Computed values

## SrPd$_{6}$In$_{6}$ [C2/m, No. 12], neutral Pd interstitial ($\mathrm{Pd_{i}}$), 26-atom cell, from the pure elements
PBEsol results
formation enthalpy: 0.9 eV

## Ag$_{4}$InBi [F-43m, No. 216], neutral Bi on the Ag site (BiAg), 24-atom cell, from the pure elements
N12 results
formation enthalpy: 0.4 eV

## H3OBr, neutral O vacancy in a sheet, 35-atom cell, from the pure elements
r2SCAN results
formation enthalpy: 4.7 eV

## Sb4STe5, neutral Sb vacancy (site 3 of 4) in a sheet, 20-atom cell, from the pure elements
PBEsol results
remark: doubtful
formation enthalpy: 2.1 eV

## InGa4AlN6 [R3], neutral Al-on-Ga antisite (site 2 of 2), 24-atom cell, from the pure elements
SCAN results
remark: doubtful: it includes the strain energy of another functional's geometry
formation enthalpy: -2.2 eV

## TaNb$_{2}$MoCo$_{12}$ [I4mm, No. 107], neutral Co vacancy (VCo) (site 2 of 4), 32-atom cell, from the pure elements
PBEsol results
formation enthalpy: 2.1 eV

## VAl4O7 [Cmcm], neutral V vacancy, 48-atom cell, from the pure elements
PBEsol results
formation enthalpy: 0.9 eV

## VPd$_{5}$As [P4/mmm, No. 123], neutral As vacancy ($\mathrm{Vac_{As}}$), 28-atom cell, from the pure elements
SevenNet-l3i5 (machine-learned potential) results
formation enthalpy: 2.3 eV

## In$_{2}$Ga$_{2}$S$_{3}$Se$_{3}$ [C2, No. 5], neutral In on the Ga site (InGa), 30-atom cell, from the pure elements
r²SCAN+D4 results
remark: doubtful: it includes the strain energy of another functional's geometry
formation enthalpy: -0.3 eV

## In$_{3}$Al$_{3}$P$_{4}$Sb$_{2}$ [P1, No. 1], neutral P vacancy (VP) (site 2 of 4), 24-atom cell, from the pure elements
r2SCAN results
formation enthalpy: 3.5 eV

## FeGaAl [I4mm, No. 107], neutral Al on the Fe site (AlFe), 27-atom cell, from the pure elements
SevenNet-0 (machine-learned potential) results
formation enthalpy: 1.5 eV

## La$_{2}$Cu$_{4}$Zn$_{3}$In [P-4m2, No. 115], neutral Cu vacancy (VCu) (site 2 of 3), 30-atom cell, from the pure elements
PBEsol results
formation enthalpy: 0.4 eV

## ZrMoS$_{2}$Te$_{2}$ [P3m1, No. 156], neutral S vacancy (VS) (next to 3 Zr), 24-atom cell, from the pure elements
r2SCAN results
remark: doubtful: it includes the strain energy of another functional's geometry
formation enthalpy: 3.3 eV

## Ni6AgS8 [R-3], neutral S vacancy (next to 4 Ni), 30-atom cell, from the pure elements
HSE06 results
remark: doubtful: it includes the strain energy of another functional's geometry
formation enthalpy: 0.5 eV

## Ca$_{2}$AgCu$_{4}$As$_{3}$ [P-4m2, No. 115], neutral Cu on the As site (CuAs) (4-fold site), 30-atom cell, from the pure elements
HSE06 results
remark: doubtful: it includes the strain energy of another functional's geometry
formation enthalpy: 1.4 eV

## Y4Ru3Rh [P4/mmm], neutral Rh vacancy, 32-atom cell, from the pure elements
r2SCAN results
formation enthalpy: 1.7 eV

## CrIr$_{2}$ [P-62m, No. 189], neutral Ir vacancy (VIr) (13-fold site), 27-atom cell, Cr-rich
PBEsol results
formation enthalpy: 2.6 eV

## SrAg6Zn6 [C2/m], neutral Zn vacancy (site 1 of 2), 26-atom cell, from the pure elements
PBEsol results
formation enthalpy: 0.9 eV

## Hf$_{2}$CoNiSi$_{2}$ [R3m, No. 160], neutral Ni on the Si site (NiSi) (next to 3 Co and 1 Ni), 24-atom cell, from the pure elements
r²SCAN+rVV10 results
remark: doubtful: it includes the strain energy of another functional's geometry
formation enthalpy: 2.4 eV

## MoSSe [Pmma, No. 51], neutral S on the Se site (SSe), 24-atom cell, from the pure elements
PET-MAD-S 1.6+D3(BJ) (machine-learned potential) results
formation enthalpy: -0.5 eV

## CaLaCuSSe$_{2}$ [Cmcm, No. 63], neutral S vacancy (VS), 36-atom cell, from the pure elements
PBEsol results
formation enthalpy: 4.2 eV

## Ir3Cu [P4/mmm], neutral Cu vacancy, 32-atom cell, Cu-rich
r²SCAN+SOC results
formation enthalpy: 1.7 eV

## Ru$_{6}$GeSi$_{5}$ [Pmmm, No. 47], neutral Ru vacancy (VRu) (14-fold site), 24-atom cell, from the pure elements
PBEsol results
formation enthalpy: 2.2 eV

## NaAgF$_{2}$ [P6$_{3}$/mmc, No. 194], neutral F vacancy (VF), 32-atom cell, from the pure elements
r2SCAN results
remark: doubtful: it includes the strain energy of another functional's geometry
formation enthalpy: 4.3 eV

## Co$_{4}$Cu [I4/mmm, No. 139], neutral Co vacancy (VCo) (next to 12 Co), 25-atom cell, Cu-rich
PBEsol results
formation enthalpy: 2.2 eV

## La4Ge3 [I-43d], neutral Ge vacancy, 28-atom cell, Ge-rich
BLYP results
remark: doubtful: it includes the strain energy of another functional's geometry
formation enthalpy: 2.5 eV

## La4Sb3O4 [C2], neutral O vacancy (site 2 of 3), 33-atom cell, from the pure elements
r2SCAN results
remark: doubtful: it includes the strain energy of another functional's geometry
formation enthalpy: 6.1 eV

## Pd$_{4}$Zn$_{2}$GaSn [P4/mmm, No. 123], neutral Pd vacancy (VPd), 32-atom cell, from the pure elements
r²SCAN+SOC results
formation enthalpy: 1.0 eV

## La$_{3}$Pd$_{4}$ [R-3, No. 148], neutral O interstitial ($\mathrm{O_{i}}$), 28-atom cell, Pd-rich
PBEsol results
formation enthalpy: -3.6 eV

## InGa7Sb8 [Pmm2], neutral Sb vacancy (site 4 of 6), 32-atom cell, from the pure elements
r2SCAN results
remark: doubtful: it includes the strain energy of another functional's geometry
formation enthalpy: 3.6 eV

## Ag$_{4}$SnBi [F-43m, No. 216], neutral Ag vacancy (VAg), 24-atom cell, from the pure elements
PBEsol results
formation enthalpy: 0.7 eV

## TiPt$_{2}$CuAl$_{2}$ [P2/m, No. 10], neutral Ti on the Pt site (TiPt) (13-fold site), 36-atom cell, from the pure elements
r²SCAN+SOC results
remark: doubtful: it includes the strain energy of another functional's geometry
formation enthalpy: 0.6 eV